DFT results

When a neutral Zn-on-Y antisite (site 3 of 3) in Y6ZnGeN8 (P-42m) (32-atom cell, from the pure elements) is calculated with r2SCAN+D3(BJ)-ATM, the formation energy is 5.0 eV.

We ran revPBE0 on the Ta_{Nb} defect in barium iron niobate (Ba2FeNbO6) (Fm-3m, #225) (1 out of 4) (remark: not the ground state) and found that its calculated largest Eg near the Fermi energy is 3.462 eV, its calculated energy of the lowest unoccupied state relative to the highest occupied state is 3.462 eV, its net spin magnetisation per cell is 19.99 μ_B and its largest on-site spin moment is 4.245 μ_B.

When the Cd_{Ga} defect in AuCu2GaTe4 (I-42m, #121) (1 out of 4) is calculated with r²SCAN, the density of states N(E) averaged over approximately EF ± 0.4 eV is 0.547 states/eV per atom.

When HgMoNi2 (P4/mmm, #123) is calculated with SG4, the density of states N(E) averaged over approximately EF ± 0.4 eV is 0.757 states/eV per atom.

We ran AK13 on Hg substituting for Cd (site 1 of 3) in Cd6S5Se (P-4m2) (1 in 12) and found that its calculated largest Eg near the Fermi energy is 2.265 eV and its calculated energy of the lowest unoccupied state relative to the highest occupied state is 2.265 eV.

We ran GGA-PBEsol on Mn2AlCoC4 (C2, #5) and found that its volume per atom is 10 Å³/atom.

We ran vdW-DF on the Ga_{Si} defect in LaIrSiN (P4/nmm, #129) (1 out of 8) and found that its density of states N(E) averaged over approximately EF ± 0.4 eV is 0.337 states/eV per atom.

When a (001)-oriented film of CdHfF6 (thickness ≈ 8 Å, Cl substituted for the outermost F) is calculated with r²SCAN, the ionization potential (IP) is 8.7 eV.

When the (11-20) NiAs-type titanium monosulfide surface (thickness t = 11.2 Å) is calculated with AM05, the density of states N(E) averaged over approximately EF ± 0.2 eV is 0.815 states/eV per atom.

When Br substituting for At in Ca2SbAt (R-3m) (1 in 7) is calculated with r2SCAN+rVV10 (remark: doubtful: it includes the strain energy of another functional's geometry), the substitutional energy is -0.7 eV.

We ran AM05 on the Fe_{Cu} defect (next to 8 Al, 4 Cu and 2 Ni) in PtNi2Cu3Al6 (Fmm2, #42) (1 out of 6) and found that its density of states N(E) averaged over approximately EF ± 0.4 eV is 0.369 states/eV per atom, its spin polarisation near the Fermi level is -4.60 %, its net spin magnetisation per cell is 0.389 μ_B and its largest on-site spin moment is 0.409 μ_B.

When the neutral V_{Al} defect (8-fold site) in Ti2CoCuAl4 (R-3m, #166) (32 atoms per supercell, pure elements as reference) is calculated with HSE (remark: doubtful: it includes the strain energy of another functional's geometry), the formation energy is -2.3 eV.

When the Ti_{Nb} defect in NbRu2Ni (P4/mmm, #123) (1 out of 8) is calculated with r²SCAN, the unit-cell parameter a is 3.829 angstrom, the unit-cell edge length c is 3.718 angstrom, the average distance from the dopant site to its 12 nearest neighbors is 2.665 angstrom and the volumetric strain based on volume per atom is -0.492 %.

When the neutral Se_{i} defect in Ac2MnO2Se2 (P-1, #2) (28-atom simulation cell) is calculated with r2SCAN+rVV10, the net spin magnetisation per cell is 0.000 μ_B and the largest on-site spin moment is 4.154 μ_B.

We ran r²SCAN on the N_{O} defect in LuGaB2O6 (R-3, #148) (dopant: N, 16.7%) and found that its net spin magnetisation per cell is 1 μ_B and its largest on-site spin moment is 0.505 μ_B.

We ran HSE on the (010) CaBi2O4 surface (C2/m, #12) (thickness t = 8.8 Å) and found that its mean distance to the closest neighbouring atom is 2.110 angstrom, its film thickness (nucleus to nucleus) is 6.716 angstrom and its shortest interatomic distance d_min is 2.013 angstrom.